Simulation summary

[r2SCAN] layered hexagonal (held flat) AlN with Mg on 16.7% of the cation sites and Hf on 16.7% of the cation sites, clamped to the wurtzite phase's (0001) plane at -2% biaxial strain, one quasi-random Al32Mg8Hf8N48 cell (remark: not checked against measurements): ΔE vs. wurtzite film = 406.8 meV per formula unit
[HSE06] ordered Hf0.5Zr0.5O2 [Pc], complex formed by a substitutional aluminum impurity at the zirconium site and a substitutional aluminum impurity at the zirconium site, polar orthorhombic phase, Hf and Zr in alternate (001) planes, charge -1, spin 1/2, about C1 symmetry, nucleus: Hf with 7 O at 2.03 to 2.32 Å, 2.21 Å from the atom with the most spin (remark: this charge is never the stable one): net spin within the atom's Voronoi cell = -0.007 electrons, d-orbital spin population in the atom's PAW sphere = -0.007 electrons
[HSE06] bixbyite In2O3 [Ia-3], Ru on In's site, charge +1, spin 1, on the In site with 6 O at a mean 2.18 Å, about Ci symmetry, nucleus: O with 1 Ru at 1.97 Å and 3 In at 2.22 to 2.30 Å, 1.97 Å from the atom with the most spin, mean of 2 alike: ¹⁷O HFC principal value A_ii (lowest in magnitude) = -6.04 MHz, oxygen-17 hyperfine interaction tensor eigenvalue with the middle absolute value = 6.54 MHz, principal component of A(¹⁷O) with the largest absolute value = -8.83 MHz, core-polarization contribution to the ¹⁷O isotropic hyperfine coupling constant = 5.61 MHz
[HSE06 ΔSCF on r2SCAN+rVV10 geometries] pristine InP (110) facet, O atom (bonded to P of the surface; accepting an H bond from O) of reacted H2O2 (split into O (on P) and H2O (on In)), adsorption density 0.68 nm⁻² (remark: its lab check passed, but had no case like this; other products may be lower): binding energy E_b of the oxygen 1s level with respect to the vacuum level of the surface without adsorbates (calibrated to one measured line) = 534.52 eV